Calculated properties

cubic Al (Fm-3m, no. 225) by DFT-LDA -> bulk modulus B 81 GPa [experimental value: bulk modulus 72.2 GPa (isothermal)]
trigonal NiRu2Co (P3m1, no. 156) by DFT (PBEsol) -> cell volume per atom 12.1 Å^3/atom
ScAlO3 (R32), +1.2% uniaxial strain along [0001] by DFT (PBE) -> a 5.094 Å, unit cell dimension c 13.89 Å, theoretical density 3.829 g cm⁻³, average nearest-neighbor distance 1.979 Å, shortest bond length from Sc to its first coordination sphere 2.029 Å, distance from Sc to its farthest first-shell neighbor 2.217 Å [experimental value: unstrained ScAlO3 (perovskite, Pnma): density 4.28 g/cm³]
tetragonal ZnCu2Ni (P4/mmm, no. 123), under uniaxial strain of -1.5% in the [001] direction by DFT (PBEsol) -> DOS within ~0.2 eV of EF 0.278 states/eV per atom, mean magnitude of the group velocity on the Fermi surface 6.504 10⁵ m/s, strain energy 1.027 meV atom⁻¹, tension-positive uniaxial stress -1.840 GPa
cubic Zn4Se3S (P-43m, no. 215) by rev-vdW-DF2 (remark: without LO-TO splitting) -> top zone-centre optical mode 277 cm-1
Pt5Ni3Ge2Si6 (Pm) by PET-OMat-S (machine-learned potential) -> cell volume per atom 14.6 Å^3/atom
orthorhombic TiSrO3 (Amm2, no. 38) by SevenNet-l3i5 (machine-learned potential) -> total-energy difference E − E_R3m 0.03 meV atom⁻¹
tetragonal Ge2ZrTiO6 (I4mm, no. 107) by DFT (PBEsol) -> theoretical minimum direct band gap 2.550 eV
monoclinic Sn3GeSe4 (Pm, no. 6), +1% equibiaxial strain in (001) by rev-vdW-DF2 -> theoretical minimum direct band gap 0.800 eV
rock salt GaN by GFN1-xTB (tight binding) -> energy relative to wurtzite 380.8 meV atom⁻¹
trigonal Sn2Fe6Ti3C (P-3m1, no. 164) by DFT (PBE) -> theoretical bandgap 0.00 eV
orthorhombic GaIn3As4 (Pmm2, no. 25), -1% equibiaxial strain in (001) by SevenNet-0 (machine-learned potential) -> strain energy 1.160 meV atom⁻¹, half-trace of the in-plane stress tensor (compression negative) -0.667 GPa